Computed values

r²SCAN+rVV10 predicts that MnHgF6 [#148] has a calculated density of 6.03 g/cm3, a signed distance to the hull of all other phases (positive above) of -74 meV atom⁻¹ and a cohesive energy (E_coh) of 3.51 eV/atom.
r²SCAN+rVV10 predicts that YBeNS [P63mc] has a calculated density of 3.92 g/cm3, a signed distance to the hull of all other phases (positive above) of 187 meV atom⁻¹ and a cohesive energy (E_coh) of 5.72 eV/atom.
r2SCAN predicts that CoZrB4 [#65] (spin-paired calculation) has a calculated density of 6.15 g/cm3, a cohesive energy (E_coh) of 6.50 eV/atom and a DOS(EF) of 0.41 per eV per atom.
G₀W₀@r²SCAN gives RhAgP2Se6 [#13] a smallest vertical quasi-particle gap at the G₀W₀ level with an r²SCAN reference of 1.98 eV and an energy of the minimum direct gap above Eg in r²SCAN-based G₀W₀ of 0.11 eV.
r2SCAN predicts that Mn5LiN4 [#111] has a total magnetic moment per atom of 0.4 μB per atom.
r2SCAN gives ULi2F8 [#139] a formation energy per atom of -3.3 eV/atom.
a fit to the RPA's screening (on r²SCAN's bands) predicts that cesium tellurium iodide [#225] has an inverse screening length of 1.10 Å⁻¹.
r2SCAN gives wurtz-stannite GaCd2AgS4 an electronic contribution to the dielectric constant from r2SCAN of 5.72.
r²SCAN+U predicts that iron(II) sulfite [#62] has a formation energy per atom of -1.4 eV/atom.
r²SCAN+rVV10 predicts that Bi2Ba2O2Se3 [#12] has a total magnetic moment per atom of 0.0 μB per atom.
r²SCAN+rVV10 predicts that TlLuBi2O4I2 [P4/mmm] has a total magnetic moment per atom of 0.0 μB per atom.
r2SCAN predicts that CaZnSb [P-6m2] has a calculated energy gap of 0.0 eV.